DFT results

DFT-HSE06 predicts that a 2D sheet of TiSnS₄ has a calculated E_g^dir of 1.545 eV.
DFT-PBEsol gives ordered Hf₁.₅Ti₀.₅AlC [P3̄m1, trigonal] (P3̄m1 ordering, 0% unlike pairs) a formation enthalpy of -0.73 eV per atom.
DFT-r2SCAN predicts that ZrWN₂ [P3̄m1, trigonal] has a formation enthalpy of -0.86 eV per atom.
PBE+D3(BJ) gives ordered Hg₀.₂₅Zn₀.₇₅S [P4̄m2, tetragonal] (+2.4% biaxial strain parallel to (001)) a strain energy E_s of 5.096 meV per atom and an average in-plane normal stress (+ tensile, − compressive) of 1.563 GPa.